Computed values

Mg2GeSiO6 (R3) (ordering with R3 symmetry, 75% of pairs unlike) was studied in DFT-PBEsol (remark: doubtful: it includes the strain energy of another functional's geometry), where its energy relative to the R3 ordering with 25% unlike pairs equals 74.14 meV per atom.